First-principles data

Calculations on the reaction Si-H + HCl → Si-Cl + H2 of one molecule with one Si-H bond in amorphous hydrogenated silicon carbonitride (a-SiCN:H) containing 39 at.% hydrogen (Si36N22C28H54 model) (at one 1.49 Å bond picked for a low transition state, with the attacked Si bonded to 1 H, 1 N and 2 C, and the leaving H to 1 Si, at the transition state) with r2SCAN+rVV10 (remark: the glass is a bond-switching model) yield a Bader charge on the attacked Si atom of 2.82 e, a q_Bader(leaving H) of -0.24 e, a Bader charge on the Cl atom of the molecule of -0.72 e and a Bader charge of the transferred hydrogen of 0.16 e. With r2SCAN+rVV10, we obtain for the reaction Si-O + H2 → Si-H + H-O of one molecule with one Si-O bond in porous low-k organosilicate glass (SiCOH) with two methyl groups per three Si atoms (simulated as Si27C18O45H54) (at one 1.64 Å bond picked for a low transition state and for a low product, with the attacked Si bonded to 3 O and 1 C, and the leaving O to 2 Si at an angle of 128° to the bond, in the product) (remark: the glass is a bond-switching model) a Bader charge on the attacked Si atom of 3.02 e, a q_Bader(leaving O) of -1.48 e, an atoms-in-molecules (AIM) net charge of the molecule's attacking hydrogen of -0.66 e and a Bader charge of the transferred hydrogen of 0.67 e.